First-principles data

1. monoclinic AgSbO2 (space group C2/c): vdW-DF2 atomic volume 20 Å³ per atom